Calculated properties

When Mg on Si's site next to Mg on Si's site in 4H-SiC in P63mc (4H polytype, charge +1, spin 5/2, on the hexagonal site of Si and the quasi-cubic site of Si, about Cs symmetry, nucleus: Si with 4 C at 1.84 to 1.88 Å, 3.89 Å from the atom with the most spin, mean of 2 alike) is calculated with HSE06 hybrid DFT (remark: the isotropic part lacks core polarization), the Si-29 contact hyperfine constant is 10.7 MHz and the axial spin-dipolar term b of the ²⁹Si A-tensor (A∥ = a_iso + 2b) is -0.20 MHz. When a substitutional Be impurity in diamond cubic Si in #227 (charge -1, spin 1/2, about Cs symmetry, nucleus: Si with 4 Si at 2.36 to 2.37 Å, 5.8 Å from the atom with the most spin) is calculated with DD-PBE0 on HSE06 geometries (remark: probably depends on the cell's size; the isotropic part lacks core polarization), the Si-29 contact hyperfine constant is -6.88 MHz and the axial spin-dipolar term b of the ²⁹Si A-tensor (A∥ = a_iso + 2b) is -3.86 MHz. When an Ag-on-Si substitution in zinc-blende SiGe (an ordered alloy, charge +1, spin 1, about Cs symmetry, nucleus: Si with 4 Ge at 2.37 to 2.40 Å, 4.72 Å from the atom with the most spin, mean of 2 alike) is calculated with DD-PBE0 on HSE06 geometries (remark: the isotropic part lacks core polarization), the Si-29 contact hyperfine constant is -2.07 MHz and the axial spin-dipolar term b of the ²⁹Si A-tensor (A∥ = a_iso + 2b) is -2.03 MHz. We ran HSE06 hybrid DFT on an O-on-N substitution complexed with Si on the N site in β-Si3N4 (charge -1, spin 1/2, on the N site with 3 Si at a mean 1.74 Å and the N site with 3 Si at a mean 1.74 Å, about C1 symmetry, nucleus: Si with 3 N at 1.75 to 1.76 Å and 1 Si at 2.19 Å, 2.86 Å from the atom with the most spin) (remark: the isotropic part lacks core polarization) and found that its Si-29 contact hyperfine constant is -34.7 MHz and its axial spin-dipolar term b of the ²⁹Si A-tensor (A∥ = a_iso + 2b) is -2.80 MHz. We ran DD-PBE0 on HSE06 geometries on a Hf-on-Si substitution complexed with a Mg-on-Si substitution in low quartz (SiO2) (charge -1, spin 1/2, about C1 symmetry, nucleus: Si with 4 O at 1.58 to 1.64 Å, 3.32 Å from the atom with the most spin) (remark: HSE06, which gave the structure, may spread the hole too far; the isotropic part lacks core polarization) and found that its Si-29 contact hyperfine constant is 6.41 MHz and its axial spin-dipolar term b of the ²⁹Si A-tensor (A∥ = a_iso + 2b) is -0.53 MHz. When a Cr-on-Si substitution in Si2N2O in #36 (charge 0, spin 1, about C1 symmetry, nucleus: Si with 1 O at 1.62 Å and 3 N at 1.71 to 1.73 Å, 3.0 Å from the atom with the most spin) is calculated with DD-PBE0 on HSE06 geometries (remark: the isotropic part lacks core polarization), the Si-29 contact hyperfine constant is -8.69 MHz and the axial spin-dipolar term b of the ²⁹Si A-tensor (A∥ = a_iso + 2b) is -1.07 MHz. When an Al-on-Si substitution complexed with a La-on-Hf substitution in HfSiO4 in #141 (charge -1, spin 1/2, about C1 symmetry, nucleus: Si with 4 O at 1.62 to 1.64 Å, 2.95 Å from the atom with the most spin) is calculated with r2SCAN on HSE06 geometries (remark: the isotropic part lacks core polarization), the Si-29 contact hyperfine constant is 7.18 MHz and the axial spin-dipolar term b of the ²⁹Si A-tensor (A∥ = a_iso + 2b) is -0.46 MHz. We ran HSE06 hybrid DFT on a F-on-O substitution in zircon (ZrSiO4) (charge 0, spin 1/2, about Cs symmetry, nucleus: Si with 4 O at 1.63 to 1.64 Å, 3.65 Å from the atom with the most spin) (remark: this charge is never the stable one; the isotropic part lacks core polarization) and found that its Si-29 contact hyperfine constant is -13.8 MHz and its axial spin-dipolar term b of the ²⁹Si A-tensor (A∥ = a_iso + 2b) is -0.53 MHz.